DFT results

formula; symmetry; system; method; remark; result
Ba5Mg; P4/mmm; -; HSE; without LO-TO splitting; ω_max(Γ) 152 1/cm
BaTaSbO₆; P312, no. 149; -; HSE; -; calculated bandgap energy 4.4 eV
Sc₂TaC₂; C2/c, no. 15; -1% biaxial strain in the (001) plane; PET-MAD-S 1.6 (machine-learned potential); -; "energy relative to the unstrained structure 2.647 meV/atom; mean in-plane stress σ_∥ (positive = tensile) -2.905 GPa"
Rb₂GeBr₃Cl₂I; P1, no. 1; Cm order with 40% unlike pairs; PBE0; -; "strong-absorption onset (α = 10 μm⁻¹) 3.157 eV; reflectance (589 nm) 12.29 %; refractive index at a wavelength of 589 nm 2.080; k at 589 nm 0.006; refractive index at a wavelength of 193 nm 2.647; k at 193 nm 0.262"
Na₃GaI₄; I4/mmm, no. 139; -; PET-OMat-S (machine-learned potential); -; "modulus of rigidity (Hill average) 8.34 GPa; VRH Young's modulus 21.26 GPa; elastic stiffness constant C11 32.75 GPa; elastic stiffness constant C12 6.85 GPa; elastic stiffness constant C13 7.32 GPa; elastic stiffness constant C33 32.91 GPa"
Ti₂BN; Cmcm, no. 63; +3% uniaxial strain along [010], other dimensions held; GGA-PBEsol; -; "D(E) averaged from about 0.2 eV below to about 0.2 eV above E_F 0.377 states/eV per atom; energy relative to the unstrained structure 10.36 meV/atom; uniaxial stress (tension positive) 10.86 GPa"
GaAlB₂As₄; Ima2, no. 46; -; GGA-PBEsol; -; average volume per atom 18 Å³ per atom
Cs₂Ru₄As₃P; Amm2, no. 38; -; r²SCAN; -; "lattice parameter a 5.803 Å; length of lattice vector b 5.801 Å; lattice constant c 14.38 Å; density 6.353 g cm⁻³; average nearest-neighbor distance ⟨d_NN⟩ 2.601 Å"
Co₂PdSi₂; P4/mbm, no. 127; +2.4% biaxial strain in the (100) plane; GGA-PBEsol; -; average volume per atom 12 Å³ per atom
Hf₂Co₃NiSi₄; C222, no. 21; -; WC; -; D(E) averaged from about 0.2 eV below to about 0.2 eV above E_F 0.610 states/eV per atom
ordered In₀.₆Al₀.₄P; R3̄m, no. 166; -; r²SCAN; -; E_f -0.2 eV per atom
Cd3BeSe4; R3m; -; r²SCAN; -; bulk modulus B 54 GPa
Ni₅InAs; P4/mmm, no. 123; -; rMS-RPBEl; -; E_f -0.2 eV per atom
La₆AgAuO₁₂; C2/m, no. 12; -3% biaxial strain in the (001) plane; GGA-PBEsol; -; average volume per atom 15 Å³ per atom
MoRh₆Sn; P4/mmm, no. 123; -; TPSS; -; D(E) averaged from about 0.2 eV below to about 0.2 eV above E_F 0.604 states/eV per atom
LuAlSi₂; P3̄m1, no. 164; -; r2SCAN-L; doubtful: it includes the strain energy of another functional's geometry; E_f -0.4 eV per atom
Ta₂CuCS₂; P3m1, no. 156; -; GGA-PBEsol; -; E_f -0.8 eV per atom
ZrNbSi₂As₂; P4mm, no. 99; -; M06-SX; -; D(E) averaged from about 0.2 eV below to about 0.2 eV above E_F 0.169 states/eV per atom
MoRu4Ge3; I4/mmm; -; GGA-PBEsol; -; average volume per atom 14 Å³ per atom
TaCo4Al5; P4/mmm; -; r2SCAN+SOC; -; D(E) averaged from about 0.2 eV below to about 0.2 eV above E_F 0.404 states/eV per atom
Ru2RhNiAl4; P4mm; -; GGA-PBEsol; -; "elastic stiffness constant C44 118.4 GPa; ν (Hill average) 0.269; longitudinal sound velocity v_l (polycrystalline) 6.788 km/s; polycrystalline transverse sound velocity 3.814 km/s; Debye temperature from elastic wave velocities 539.6 K"
Mg2SnZnO4; P2/m; at 8 GPa; r²SCAN; -; average volume per atom 11 Å³ per atom
CdGd₃O; R3̄m, no. 166; -3% uniaxial strain along [0001], other dimensions held; HISS; -; highest spin moment of any atom 7.068 μ_B
K2VCl5Br; I4mm; -; r²SCAN; -; total magnetic moment per atom 0.1 μB per atom